{"formula": "Ti3Ni2Si4", "sg": "C2/m", "case": "(001) surface, 20.4 Å film", "xc": "AM05", "remark": "doubtful: it includes the strain energy of another functional's geometry", "surface energy [J/m2]": 1.8}
{"formula": "Ca1 Ga4 (100)", "sg": "I4/mmm", "case": "13.0 Å film", "xc": "PBEsol+D3(BJ)", "remark": "doubtful: it includes the strain energy of another functional's geometry", "surface energy [J/m2]": 1.1}
{"formula": "Br1 Cl5 Cs2 Ge1 (100)", "sg": "I4mm", "case": "11.0 Å film", "xc": "r²SCAN+SOC", "remark": "doubtful: it includes the strain energy of another functional's geometry", "surface energy [J/m2]": 0.1}
{"formula": "Bi1 Cu1 Zn1 (110)", "sg": "F-43m", "case": "8.7 Å film", "xc": "HSE06 hybrid DFT", "remark": "doubtful: it includes the strain energy of another functional's geometry", "surface energy [J/m2]": 0.4}
{"formula": "Co1 P1 S1 (010)", "sg": "Pmn21", "case": "4.4 Å film", "xc": "r²SCAN+rVV10", "surface energy [J/m2]": 1.9}
{"formula": "P1 Ru2 Si1 Sr1 (100)", "sg": "I4mm", "case": "6.2 Å film", "xc": "BEEF-vdW", "remark": "doubtful: it includes the strain energy of another functional's geometry", "surface energy [J/m2]": 1.7}
{"formula": "Pd2 Pt7 (0001)", "sg": "P-31m", "case": "13.5 Å film", "xc": "DFT-LDA", "remark": "doubtful: it includes the strain energy of another functional's geometry", "surface energy [J/m2]": 2.0}
{"formula": "SrMgSe2", "sg": "R-3m", "case": "(10-10) surface, 9.5 Å film", "xc": "PBEsol+D3", "remark": "doubtful: the cells may differ in a second way, such as a distortion that only some of them made, so their differences needn't come from the stated change", "surface energy [J/m2]": 1.1}